DFT results

We ran rSCAN on NaNbO3 (sodium metaniobate) (R3m, #160) and found that its electron effective mass is 0.77 m_e.
We ran PBEsol on CaSb2TiS6 (R3) and found that its density is 3.798 g/cm³, its mean distance to the nearest neighbour is 2.507 Å, its lattice constant a is 6.708 Å, its lattice constant c is 17.63 Å and its mean distance from the Ca site to its 6 nearest neighbours is 2.784 Å.
We ran PET-OMat-S (machine-learned potential) on Ag1 Co1 Cu1 (P3m1, #156) and found that its shear modulus (Hill average) is 44.39 GPa, its Young's modulus (Hill average) is 119.5 GPa, its elastic constant C11 is 214.3 GPa, its elastic constant C12 is 107.8 GPa, its elastic constant C13 is 78.05 GPa and its elastic constant C33 is 209.3 GPa.
We ran PBEsol on Ag3 Bi1 (Pmm2, #25) (with the lattice vectors of Ag3Sb) and found that its density of states within about 0.2 eV of the Fermi level is 0.263 states/eV per atom and its mean Fermi velocity is 10.34 10⁵ m/s.
When Cu2 In2 O5 (P63/mmc, #194) is calculated with MACE-MPA-0 (machine-learned potential), the formation energy is -1.09 eV/atom.
When Al1 Ga1 In2 O6 (R3, #146) is calculated with SevenNet-0 (machine-learned potential), the elastic constant C44 is 62.33 GPa, the Poisson's ratio (Hill average) is 0.324, the longitudinal speed of sound in a polycrystal is 6.523 km/s, the transverse speed of sound in a polycrystal is 3.329 km/s and the elastic Debye temperature is 495.8 K.
We ran LAK on InGaZnO4 (indium gallium zinc oxide) (R3m, #160) (-1.2% [0001] uniaxial strain) and found that its theoretical band gap is 2.00 eV. As measured, unstrained InGaZnO4 (R-3m) has a band gap of 3.5 eV (single crystal).
When As1 Mn1 Na1 (P4/nmm, #129) ((110) biaxial strain, ε∥ = +2.4%, ε⊥ = 0) is calculated with PBEsol (remark: doubtful: the gap is so narrow that the bands may be inverted), the electron effective mass is 1.82 m_e.
When Cd2 Mg2 Se3 Te1 (R3m, #160) is calculated with PBEsol, the volume is 28.7 Å³/atom.
When cubic tripotassium bismuthide is calculated with PBEsol, the theoretical band gap is 0.25 eV.
We ran WC on PbSi5C3Ge3 (P3m1) (remark: doubtful: it includes the strain energy of another functional's geometry) and found that its formation energy is 0.49 eV/atom.
When Ba2 O6 Sn1 Ti1 (P4/mmm, #123) (initially P4/mmm) is calculated with PBE, the formation energy is -2.61 eV/atom.